We ran r2SCAN+D3(BJ) on TiAsSe4 (#10) and found that its cell length a is 6.017 Å, its b-axis length is 3.505 Å, its unit cell dimension c is 6.470 Å, its calculated density is 5.339 g/cm3, its mean NN distance is 2.558 Å and its average bond length from As to its 6 closest atoms is 2.603 Å. When Ge(B) (next to 1 C) in B6C (#166) (substituted fraction x = 1/48) is calculated with DFT (PBEsol), the ΔE_sub is 2.53 eV. We ran r2SCAN meta-GGA on Rh(W)⁰ in WMoRh2Co4 (#38) (supercell size: 32 atoms) and found that its DOS within ~0.4 eV of EF is 0.723 states/eV per atom, its spin polarisation of the electronic states near the Fermi level is -7.56 %, its net spin magnetisation per cell is 18.85 μ_B and its maximum local spin moment is 1.553 μ_B. We ran r2SCAN+D4 on Te(S) (next to 3 Ga) in Ga7AlSe6S2 (#156) (substituted fraction x = 1/6) and found that its calculated width of the largest electronic gap close to EF is 1.418 eV and its calculated ε(lowest unoccupied) − ε(highest occupied) is 1.418 eV. We ran HSE06 hybrid DFT on the (101) Ca3Al2O6 surface (#139) (10.8 Å thick film) and found that its surface energy is 0.95 J m-2. We ran r2SCAN+rVV10 on the (001) Zr3CoGe2 surface (#62) (10.4 Å thick film) (remark: doubtful: it includes the strain energy of another functional's geometry) and found that its surface energy is 2.04 J m-2. We ran DFT (PBEsol) on the (110) surface of ScZrPtPd (F-43m) (9.3 Å film) and found that its E_vac − EF is 3.68 eV. When Bi substituting for Nb (site 2 of 2) in Ca2Nb3O8 (C2/m) (1 in 6) is calculated with HSE06 hybrid DFT (remark: doubtful: it includes the strain energy of another functional's geometry), the ΔE_sub is 4.34 eV. We ran HSE06 hybrid DFT on the (11-20) Au3AgZn4 surface (#166) (11.0 Å thick film) (remark: doubtful) and found that its DOS within ~0.2 eV of EF is 0.288 states/eV per atom. We ran HSE06 hybrid DFT on PdFe2Cu2Ni2 (#2) and found that its calculated E_gap is 0.00 eV. We ran r2SCAN meta-GGA on the (11-20) surface of Hf3Co2NiSi3 (P3m1) (7.9 Å film) and found that its surface energy is 1.93 J m-2. We ran r2SCAN meta-GGA on the (010) CdHg4SeTe4 surface (#44) (9.1 Å thick film) and found that its electron affinity χ is 4.33 eV.